compound; symmetry; system; functional; remark; result
OsSi; Pm-3m, No. 221; C interstitial paired with an Os vacancy defect; r2SCAN; -; "relaxation volume (216-site supercell) 4.3 Å³; distance from the defect atom to the nearest Si atom 1.78 Å; distance from the C defect atom to the center of the vacant site 2.12 Å; Bader charge of the C defect atom -2.06 e"
α-quartz SiO2; P3_221, No. 154; Si-site C paired with a Na interstitial, global-minimum configuration found for each charge state; r2SCAN; not checked against measurements; "relaxation volume (charge +1, Fermi level at the valence band top) -16.6 Å³; relaxation volume (charge +1, Fermi level at the conduction band bottom) -1.7 Å³; slope of the formation energy with tensile biaxial strain in the (001) plane (charge +1, Fermi level at the valence band top) 41 meV/%; slope of the formation energy with tensile strain under uniaxial stress along [100] (charge +1, Fermi level at the valence band top, minimum over orientations) -21 meV/%; slope of the formation energy with tensile strain under uniaxial stress along [100] (charge +1, Fermi level at the valence band top, maximum over orientations) 69 meV/%"
ZnO; -; Zn-site In paired with a Zn vacancy defect, global-minimum configuration found for each charge state; DD-r²SCAN; not checked against measurements; "relaxation volume (charge -1, Fermi level at the valence band top) 3.6 Å³; relaxation volume (charge -1, Fermi level at the conduction band bottom) 1.1 Å³; slope of the formation energy with tensile biaxial strain in the (001) plane (charge -1, Fermi level at the valence band top) -151 meV/%; slope of the formation energy with tensile strain under uniaxial stress along [100] (charge -1, Fermi level at the valence band top) -41 meV/%"
4H-SiC; P63mc; Cl on C's site next to N on C's site, in its lowest form at each charge; HSE06; not checked against measurements; "relaxation volume (charge 0) 13.3 Å³; slope of the formation energy with tensile biaxial strain in the (001) plane (charge 0) -376 meV/%; slope of the formation energy with tensile strain under uniaxial stress along [100] (charge 0, minimum over orientations) -259 meV/%; slope of the formation energy with tensile strain under uniaxial stress along [100] (charge 0, maximum over orientations) -84 meV/%"
diamond (C); -; substitutional Mg paired with substitutional O, global-minimum configuration found for each charge state; DD-r²SCAN; the spin is unsure; "relaxation volume (charge 0) 12.0 Å³; slope of the formation energy with tensile biaxial strain in the (001) plane (charge 0, minimum over orientations) -695 meV/%; slope of the formation energy with tensile biaxial strain in the (001) plane (charge 0, maximum over orientations) -494 meV/%; slope of the formation energy with tensile strain under uniaxial stress along [110] (charge 0, minimum over orientations) -365 meV/%; slope of the formation energy with tensile strain under uniaxial stress along [110] (charge 0, maximum over orientations) -200 meV/%"
theta-Al2O3; -; Al-site Mg paired with Al-site Mg, global-minimum configuration found for each charge state; HSE06; not checked against measurements; "relaxation volume (charge +1, Fermi level at the valence band top) 13.8 Å³; relaxation volume (charge +1, Fermi level at the conduction band bottom) 21.0 Å³"
HfZrO4; Pc; F on O's site next to Sc on Hf's site, an ordered alloy, in its lowest form at each charge; HSE06; not checked against measurements; "relaxation volume (charge 0) 0.4 Å³; slope of the formation energy with tensile biaxial strain in the (001) plane (charge 0) 7 meV/%; slope of the formation energy with tensile strain under uniaxial stress along [100] (charge 0) 2 meV/%"
MoP; P-6m2; interstitial Cl, most stable site, Cl next to 3 Mo and 6 P; r2SCAN; rough, from a coarse k-mesh; relaxation volume 21.2 Å³
GaN; -; Ga-site Ca paired with a N vacancy defect, global-minimum configuration found for each charge state; DD-r²SCAN; not checked against measurements; "relaxation volume (charge +1, Fermi level at the valence band top) 10.9 Å³; relaxation volume (charge +1, Fermi level at the conduction band bottom) 17.0 Å³; slope of the formation energy with tensile biaxial strain in the (001) plane (charge +1, Fermi level at the valence band top) -275 meV/%; slope of the formation energy with tensile strain under uniaxial stress along [100] (charge +1, Fermi level at the valence band top, minimum over orientations) -100 meV/%; slope of the formation energy with tensile strain under uniaxial stress along [100] (charge +1, Fermi level at the valence band top, maximum over orientations) -79 meV/%"
β-Si3N4; P63/m; Ti on Si's site next to a vacancy of N, in its lowest form at each charge; DD-r²SCAN; not checked against measurements; "relaxation volume (charge +1, Fermi level at the valence band top) 0.7 Å³; relaxation volume (charge +1, Fermi level at the conduction band bottom) 3.0 Å³; slope of the formation energy with tensile biaxial strain in the (001) plane (charge +1, Fermi level at the valence band top) 5 meV/%; slope of the formation energy with tensile strain under uniaxial stress along [100] (charge +1, Fermi level at the valence band top, minimum over orientations) -67 meV/%; slope of the formation energy with tensile strain under uniaxial stress along [100] (charge +1, Fermi level at the valence band top, maximum over orientations) 60 meV/%"
monoclinic ZrO2; -; Zr-site Si paired with Zr-site Si, global-minimum configuration found for each charge state; HSE06; not checked against measurements; "relaxation volume (charge 0) -7.6 Å³; slope of the formation energy with tensile biaxial strain in the (001) plane (charge 0) 368 meV/%; slope of the formation energy with tensile strain under uniaxial stress along [100] (charge 0) 136 meV/%"
zinc-blende GaP; F-43m; Cd on Ga's site next to O on P's site, in its lowest form at each charge; DD-r²SCAN; not checked against measurements; "relaxation volume (charge -2, Fermi level at the valence band top) -4.6 Å³; relaxation volume (charge -2, Fermi level at the conduction band bottom) 1.2 Å³; slope of the formation energy with tensile biaxial strain in the (001) plane (charge -2, Fermi level at the valence band top, minimum over orientations) -25 meV/%; slope of the formation energy with tensile biaxial strain in the (001) plane (charge -2, Fermi level at the valence band top, maximum over orientations) 140 meV/%; slope of the formation energy with tensile strain under uniaxial stress along [110] (charge -2, Fermi level at the valence band top, minimum over orientations) -52 meV/%; slope of the formation energy with tensile strain under uniaxial stress along [110] (charge -2, Fermi level at the valence band top, maximum over orientations) 68 meV/%"
Ni2Si; Pnma, No. 62; B interstitial, lowest-energy site, B coordinated by 5 Ni and 3 Si; r2SCAN; rough, from a coarse k-mesh; relaxation volume 9.2 Å³
monoclinic HfO2; -; O-site S paired with Hf-site Y, global-minimum configuration found for each charge state; HSE06; not checked against measurements; "relaxation volume (charge -1, Fermi level at the valence band top) 9.8 Å³; relaxation volume (charge -1, Fermi level at the conduction band bottom) 9.7 Å³; slope of the formation energy with tensile biaxial strain in the (001) plane (charge -1, Fermi level at the valence band top) -435 meV/%; slope of the formation energy with tensile strain under uniaxial stress along [100] (charge -1, Fermi level at the valence band top) -81 meV/%"
bixbyite In2O3; Ia-3, No. 206; O-site N paired with In-site Si, global-minimum configuration found for each charge state; HSE06; "an unsure charge correction; not checked against measurements"; "relaxation volume (charge +3, Fermi level at the valence band top) 0.2 Å³; relaxation volume (charge +3, Fermi level at the conduction band bottom) 18.1 Å³"
AlN; -; Al-site Ga paired with Al-site Hf, global-minimum configuration found for each charge state; r2SCAN; not checked against measurements; "relaxation volume (charge -1, Fermi level at the valence band top) 16.2 Å³; relaxation volume (charge -1, Fermi level at the conduction band bottom) 9.5 Å³; slope of the formation energy with tensile biaxial strain in the (001) plane (charge -1, Fermi level at the valence band top) -409 meV/%; slope of the formation energy with tensile strain under uniaxial stress along [100] (charge -1, Fermi level at the valence band top, minimum over orientations) -160 meV/%; slope of the formation energy with tensile strain under uniaxial stress along [100] (charge -1, Fermi level at the valence band top, maximum over orientations) -139 meV/%"
Nb4N3; I4/mmm, No. 139; migration of the O interstitial, at rest O takes a site of N and pushes that atom out, at the highest saddle for diffusion within the (001) plane, O next to 6 Nb, host N displaced off the lattice sites; r2SCAN; rough, from a coarse k-mesh; relaxation volume 9.4 Å³
TiN; Fm-3m, No. 225; migration of the P interstitial, kick-out configuration with P in place of N at the energy minimum, taken at the highest saddle for 3D migration, with 2 N and 2 Ti around P; r2SCAN; rough, from a coarse k-mesh; relaxation volume 22.2 Å³
zinc-blende InP; F-43m; N on P's site next to P on In's site, in its lowest form at each charge; r2SCAN; the pair may not be bound; "relaxation volume (charge +2, Fermi level at the valence band top) -28.0 Å³; relaxation volume (charge +2, Fermi level at the conduction band bottom) -0.6 Å³; slope of the formation energy with tensile biaxial strain in the (001) plane (charge +2, Fermi level at the valence band top, minimum over orientations) 68 meV/%; slope of the formation energy with tensile biaxial strain in the (001) plane (charge +2, Fermi level at the valence band top, maximum over orientations) 129 meV/%; slope of the formation energy with tensile strain under uniaxial stress along [110] (charge +2, Fermi level at the valence band top, minimum over orientations) 6 meV/%; slope of the formation energy with tensile strain under uniaxial stress along [110] (charge +2, Fermi level at the valence band top, maximum over orientations) 83 meV/%"
monoclinic Ga2O3; -; Ga-site Ca paired with an O vacancy defect, global-minimum configuration found for each charge state; r2SCAN; not checked against measurements; "relaxation volume (charge -1, Fermi level at the valence band top) 6.4 Å³; relaxation volume (charge -1, Fermi level at the conduction band bottom) -0.8 Å³; slope of the formation energy with tensile biaxial strain in the (001) plane (charge -1, Fermi level at the valence band top) -66 meV/%; slope of the formation energy with tensile strain under uniaxial stress along [100] (charge -1, Fermi level at the valence band top) -48 meV/%"
GaAs; -; Ag interstitial, at the global minimum of its migration energy profile; r2SCAN; "a rival form or path lies close; this method missed its lab check"; "relaxation volume (charge +1, Fermi level at the valence band top) 18.3 Å³; relaxation volume (charge +1, Fermi level at the conduction band bottom) 36.0 Å³"
zinc-blende AlAs; F-43m; Si on Al's site next to a vacancy of Al, in its lowest form at each charge; HSE06; "the spin is unsure; not checked against measurements"; "relaxation volume (charge 0) -12.6 Å³; slope of the formation energy with tensile biaxial strain in the (001) plane (charge 0, minimum over orientations) 23 meV/%; slope of the formation energy with tensile biaxial strain in the (001) plane (charge 0, maximum over orientations) 82 meV/%; slope of the formation energy with tensile strain under uniaxial stress along [110] (charge 0, minimum over orientations) -16 meV/%; slope of the formation energy with tensile strain under uniaxial stress along [110] (charge 0, maximum over orientations) 47 meV/%"
α-BeO; -; Au interstitial, at the global minimum of its migration energy profile; HSE06; "a rival form or path lies close; not checked against measurements"; "relaxation volume (charge +1, Fermi level at the valence band top) 25.3 Å³; relaxation volume (charge +1, Fermi level at the conduction band bottom) 33.3 Å³"
rutile SnO2; -; Sn-site Ta paired with a Sn vacancy defect, global-minimum configuration found for each charge state; DD-r²SCAN; not checked against measurements; "relaxation volume (charge -3, Fermi level at the valence band top) 7.5 Å³; relaxation volume (charge -3, Fermi level at the conduction band bottom) -18.3 Å³; slope of the formation energy with tensile biaxial strain in the (001) plane (charge -3, Fermi level at the valence band top) -196 meV/%; slope of the formation energy with tensile strain under uniaxial stress along [100] (charge -3, Fermi level at the valence band top) -39 meV/%"